| formula | space group | case | theory | αL(300 K) from MD with a universal MLIP [10⁻⁶/K] |
|---|---|---|---|---|
| cerium iridium boride (CeIr2B2) | Fddd | temperature: 1200 | PET-OMat, by classical dynamics at 300 K | 7.3 |
| lithium osmium molybdenum oxide (LiOsMoO6) | P4_2nm | temperature: 1600 | PET-OMat, by classical dynamics at 300 K | 12.3 |
| YB2C | Pbam | temperature: 3200 | PET-MAD, by classical dynamics at 300 K | 8.0 |
| manganese chromium fluoride (Mn2CrF6) | P2_1 | temperature: 800 | PET-OMat, by classical dynamics at 300 K | 12.0 |
| MgB2O4 | I-4 | temperature: 1200 | PET-MAD, by classical dynamics at 300 K | 8.2 |
| cesium aluminum oxide (CsAlO2) | Cmce | temperature: 1600 | PET-MAD, by classical dynamics at 300 K | 18.5 |
| Np-Rh-Ga compound Np3Rh3Ga8 | Imm2 | temperature: 1200 | PET-OMat, by classical dynamics at 300 K | 17.8 |
| copper nickel oxide (Cu4NiO5) | Pmmn | temperature: 1200 | PET-OMat, by classical dynamics at 300 K | 6.4 |
| hafnium titanium platinum carbide (Hf3Ti2Pt3C) | P6_3/mcm | temperature: 1200 | PET-MAD, by classical dynamics at 300 K | 9.4 |
| strontium cerium zirconium oxide (Sr2CeZrO6) | P2_1/c | temperature: 2400 | PET-OMat, by classical dynamics at 300 K | 11.9 |
| nickel oxide (Ni7O8) | Fm-3m | temperature: 1600 | PET-OMat, by classical dynamics at 300 K | 11.9 |
| niobium molybdenum oxide (NbMo3O11) | Cm | temperature: 1200 | PET-MAD, by classical dynamics at 300 K | 2.9 |
| VBO4 | I-4 | temperature: 1200 | PET-OMAD, by classical dynamics at 300 K | -6.6 |
| BiCaO2I | I4mm | temperature: 1200 | PET-MAD, by classical dynamics at 300 K | 19.4 |
| TaRb2SbO6 | C2/m | temperature: 1200 | PET-MAD, by classical dynamics at 300 K | 11.4 |
| Hf3Ni20B6 | Fm-3m | temperature: 1600 | PET-MAD, by classical dynamics at 300 K | 12.5 |